First-principles data

compound  case  method  remark  core-level O 1s binding-energy shift (relative to its element's mean in the defect-free film) [eV]
InGaZnO₄ in the amorphous state  O atom (neighbours Zn at 1.89 Å (which has 4 O), Ga at 1.97 Å (4 O), In at 2.37 Å (6 O), In at 2.37 Å (6 O); 1.89 Å from the defect) at an O vacancy (charge 0; the missing O was bonded to 1 In and 2 Ga; nearest metals Ga at 1.6 Å, Ga at 1.8 Å, In at 2.3 Å, Zn at 2.9 Å and Zn at 3.0 Å)  r2SCAN ΔSCF  not checked against measurements; a learned potential made the glass  -0.23